First-principles data

solid Ga(C3H9As)Br3 (C3H9As has SMILES C[As](C)C), P21/m phase, molecular solid, 2 formula units in each primitive cell by rev-vdW-DF2 (remark: this method missed its lab check on differences between like compounds; probably too high, as the crystal has no thermal expansion or disorder) -> ΔS_sub(298 K, 1 bar) 208 J/(mol K)
solid Zn(C8H14NO2)2 (C8H14NO2 has SMILES CCCN=C(C)C=C([O-])OC), P-1 phase, molecular solid, 2 formula units in each primitive cell by rev-vdW-DF2 (remark: this method missed its lab check on differences between like compounds; probably too high, as the crystal has no thermal expansion or disorder) -> ΔS_sub(298 K, 1 bar) 272 J/(mol K)
sublimation of solid Ta2Cl10 to gaseous Ta2Cl10, C2/m phase, molecular solid, 3 formula units in each primitive cell by rev-vdW-DF2 (remark: this method missed its lab check on differences between like compounds; probably too high, as the crystal has no thermal expansion or disorder) -> ΔS_sub(298 K, 1 bar) 207 J/(mol K)
solid Zr(C7H7)(C5H4Me) (C7H7 has SMILES C1=CC=C[CH-]C=C1), P21/c phase, molecular solid, 4 formula units in each primitive cell by rev-vdW-DF2 (remark: this method missed its lab check on differences between like compounds; probably too high, as the crystal has no thermal expansion or disorder; a very soft mode may overstate the entropy and pressure) -> ΔS_sub(298 K, 1 bar) 208 J/(mol K)
solid Ru(C5H4Me)2, molecular solid, P21/c, 4 f.u. per primitive cell, assumed isostructural with the iron analogue by rev-vdW-DF2 (remark: this method missed its lab check on differences between like compounds; probably too high, as the crystal has no thermal expansion or disorder) -> ΔS_sub(298 K, 1 bar) 199 J/(mol K)
solid Ga(C7H13N2)(Me)2 (C7H13N2 has SMILES CN=C(C)C=C(C)[N-]C), molecular crystal, space group Pmmn, 2 formula units per primitive cell, hypothetical packing copied from the Al analogue by rev-vdW-DF2 (remark: this method missed its lab check on differences between like compounds; probably too high, as the crystal has no thermal expansion or disorder) -> ΔS_sub(298 K, 1 bar) 214 J/(mol K)
solid C4H11ClGe (SMILES [CH3][Ge]([CH3])([CH3])[CH2]Cl), molecular crystal, space group Pna21, 4 formula units per primitive cell, hypothetical packing copied from the Si analogue by rev-vdW-DF2 (remark: this method missed its lab check on differences between like compounds; probably too high, as the crystal has no thermal expansion or disorder) -> ΔS_sub(298 K, 1 bar) 183 J/(mol K)
sublimation 1/3 In3(C2H6Sb)3(Me)6(s) → InC4H12Sb(g) (C2H6Sb has SMILES [CH3][Sb-][CH3]), P21/c phase, molecular solid, 4 formula units in each primitive cell by rev-vdW-DF2 (remark: this method missed its lab check on differences between like compounds; probably too high, as the crystal has no thermal expansion or disorder; a very soft mode may overstate the entropy and pressure) -> ΔS_sub(298 K, 1 bar) 234 J/(mol K)
sublimation of solid HfI4 to gaseous HfI4, crystallizing as chains in C2/c, with Z = 4 for the primitive cell by rev-vdW-DF2 (remark: this method missed its lab check on differences between like compounds; probably too high, as the crystal has no thermal expansion or disorder; the crystal's vibrations may need more k-points) -> ΔS_sub(298 K, 1 bar) 192 J/(mol K)
sublimation 1/2 Al2(NEt2)2H4(s) → AlC4H12N(g), P21/c phase, molecular solid, 2 formula units in each primitive cell by rev-vdW-DF2 (remark: this method missed its lab check on differences between like compounds; probably too high, as the crystal has no thermal expansion or disorder; a very soft mode may overstate the entropy and pressure) -> ΔS_sub(298 K, 1 bar) 209 J/(mol K)
solid C3H12BN (SMILES [BH3-][N+](C)(C)C), molecular solid crystallizing in R3m, primitive cell containing 1 formula unit by rev-vdW-DF2 (remark: this method missed its lab check on differences between like compounds; probably too high, as the crystal has no thermal expansion or disorder) -> ΔS_sub(298 K, 1 bar) 164 J/(mol K)
solid In(CH2tBu)(acac)(Me) (CH2tBu has SMILES CC(C)(C)[CH2-]), molecular crystal, space group P21/c, 4 formula units per primitive cell by rev-vdW-DF2 (remark: this method missed its lab check on differences between like compounds; probably too high, as the crystal has no thermal expansion or disorder) -> ΔS_sub(298 K, 1 bar) 247 J/(mol K)